Calculated properties

crystal, symmetry, system, theory, remark, result
BiGeTeO₆, P3̄1c, -, r2SCAN, -, formation energy -1.27 eV per atom
Cd5TeSe4, P3m1, electrons, r2SCAN+SOC, "The undoped crystal's own electrons and holes change the coefficient by 10 μV/K or more up to 10¹⁸ per cm³ at 600 K and up to 10¹⁹ at 900 K, and the second set's often at heavier doping and lower temperature too. Those values hang on the gap, and on giving electrons and holes the same relaxation time. r2SCAN usually makes a gap too narrow. HSE06 gives these bands a gap of 0.58 eV", highest power factor normalised by the relaxation time at 300 K 1.1 ×10¹⁰ W/(m K² s); highest power factor normalised by the relaxation time at 600 K 2.7 ×10¹⁰ W/(m K² s); highest power factor normalised by the relaxation time at 900 K 4.9 ×10¹⁰ W/(m K² s)